{"formula": "(001) MgAg5 surface", "sg": "Cmmm", "xc": "r2SCAN", "surface energy [J/m²]": 1.0}